Mn2Co3Sn (P-3m1) by MACE-MPA-0 (machine-learned potential) → volume 12.9 Å³ per atom
CdCuZn2Se4 (I-42m, tetragonal) by r²SCAN → volume 23.5 Å³ per atom